Computed values

[r2SCAN+U] MoO(OH) in Pmn21: frequency of the softest optical mode at the Brillouin-zone center = 156 1/cm
[r2SCAN+U] CoGeNb2O8 in C2/m, No. 12: frequency of the softest optical mode at the Brillouin-zone center = 88 1/cm